Computed values

* otherwise H-covered Si(001)-2×1, band of the Si-C stretch of CH3 bonded to Si (mixed with the wag of SiH2 bonded to C and Ge; one mode per cell) at the reacting site after the step SiH3CH3(g) → SiH2CH3* + H* (at the two atoms of one dimer (bare Ge and bare Ge)), 2.4 nm² cell: DFT-PBEsol (remark: not checked against measurements; the product may have lower forms) out-of-plane IR intensity per cell 11 km/mol
* low-cristobalite SiO2(101) (single-silanol coverage: 4.9 nm⁻²), band of the bend of OH bonded to Si (the 2nd highest in wavenumber of 3 such; one mode per cell) at the reacting site after the step O-H* + HfCp(NMe2)3 → O-Hf(C5H5)(NMe2)2* + HNMe2, 1.6 nm² cell: DFT-PBEsol (remark: not checked against measurements; the product may have lower forms; rough, from few k-points) integrated IR absorption intensity per cell, summed over both in-plane polarisations 3.8 km/mol
* 4H-SiC(0001) with 1 ML of OH atop the surface Si atoms, band of the bend of OH bonded to Si (the higher in wavenumber of 2 such; one mode per cell), 1.0 nm² cell: rev-vdW-DF2 (remark: not checked against measurements; an idealized termination) out-of-plane IR intensity per cell 370 km/mol
* (3 NH2 + NH3)/GaN(0001) with one adsorbate atop every surface Ga, band of the antisymmetric N-H stretch of weakly hydrogen-bonded NH2 bonded to Ga (the higher in wavenumber of 2 such; 3 modes per cell), 1.0 nm² cell: r2SCAN+rVV10 (remark: not checked against measurements; the slab has an unscreened polarization field) out-of-plane IR intensity per cell 0.3 km/mol
* β-Si3N4(0001) with 6.0 NH2 and 6.0 NH per nm², band of the Hf-N stretch of NH2 bonded to Hf (mixed with the rock of NH2 bonded to Hf and Si; motion of the slab's own bonds; one mode per cell) at the reacting site after the step N-HfCl3* + NH3 → N-HfCl2(NH2)* + HCl (earlier: HfCl4 binds at N-H and loses Cl as HCl), 1.5 nm² cell: DFT-PBEsol (remark: not checked against measurements; the product may have lower forms; less sure, as it couples to atoms that were held) out-of-plane IR intensity per cell 2.1 km/mol
* bare Ru(0001), band of the symmetric Ru-F stretch of F bonded to three Ru (one mode per cell) at the reacting site before the step F* + H* → HF (earlier: HF dissociates at a bond to H), 1.0 nm² cell: DFT-PBEsol (remark: not checked against measurements) out-of-plane IR intensity per cell 6.2 km/mol
* hydroxylated m-HfO2(-111) surface (OH coverage: 2.3 nm⁻² terminal, 2.3 nm⁻² bridging), band of the O-H stretch of OH bonded to Hf (one mode per cell) at the reacting site before the step O-H* + SiMe3(NMe2) → O-SiMe3* + HNMe2, 1.3 nm² cell: DFT-PBEsol (remark: not checked against measurements; rough, from few k-points) integrated IR absorption intensity per cell, summed over both in-plane polarisations 9.7 km/mol
* Si0.5Ge0.5(100)-(2×1), with one H on each dimer atom, band of the symmetric Hf-Cl stretch of Cl bonded to Hf (one mode per cell) at the reacting site after the step Si-H* + HfCl4 → Si-HfCl3* + HCl, 1.2 nm² cell: rev-vdW-DF2 (remark: not checked against measurements; one random arrangement of the alloy; the product may have lower forms) out-of-plane IR intensity per cell 9.3 km/mol
* H-saturated Ge(100)-2×1 (two H per dimer, one on each Ge), band of the symmetric C-H stretch of CH3 bonded to N (the lower in wavenumber of 2 such; 2 modes per cell) at the reacting site after the step Ge-H* + Hf(NEtMe)4 → Ge-Hf(NEtMe)3* + HNEtMe, 1.3 nm² cell: rev-vdW-DF2 (remark: not checked against measurements; the product may have lower forms) out-of-plane IR intensity per cell 4.9 km/mol
* AlN(10-10) passivated with one NH2 group on every outermost Al and one H atom on every outermost N, band of the symmetric N-C stretch of CH3 bonded to N (mixed with the rock of CH3 bonded to N; 3 modes per cell) at the reacting site after the step N-H* + Hf(NMe2)4 → N-Hf(NMe2)3* + HNMe2, 0.9 nm² cell: r2SCAN+rVV10 (remark: not checked against measurements; noisy force constants; the product may have lower forms) out-of-plane IR intensity per cell 47 km/mol
* hydroxyl-terminated beta-Ga2O3(010) with 5.8 terminal and 5.8 bridged OH per nm², band of the antisymmetric Ga-O stretch of OH bonded to two Ga (mixed with the skeletal bend at OH bonded to two Ga; Ga-O stretch of OH bonded to Ga; 8 modes per cell), 1.4 nm² cell: DFT-PBEsol (remark: not checked against measurements; less sure, as it couples to atoms that were held; rough, from few k-points) integrated IR absorption intensity per cell, summed over both in-plane polarisations 1400 km/mol
* TiN(111), with a full layer of O in the places of the next N, band of the antisymmetric Ti-O stretch of O bonded to three Ti (22 modes per cell), 0.9 nm² cell: r2SCAN+rVV10 (remark: not checked against measurements; an idealized termination; less sure, as it couples to atoms that were held) out-of-plane IR intensity per cell 0.0 km/mol
* hydroxylated α-Al2O3(0001) surface with 15.3 bridging OH groups per nm², band of the O-H stretch of weakly hydrogen-bonded OH bonded to two Al (the lower in wavenumber of 2 such; one mode per cell) at the reacting site after the step O-H* + MoOCl4 → O-MoOCl3* + HCl, 1.4 nm² cell: DFT-PBEsol (remark: not checked against measurements; the product may have lower forms) out-of-plane IR intensity per cell 94 km/mol
* clean AlAs(110), band of the rock of CH3 bonded to C (the highest in wavenumber of 3 such; one mode per cell) at the reacting site after the step AsH2C(CH3)3(g) → AsHC(CH3)3* + H* (at two bonded surface atoms (bare Al and bare As)), 1.4 nm² cell: rev-vdW-DF2 (remark: not checked against measurements; the product may have lower forms) out-of-plane IR intensity per cell 15 km/mol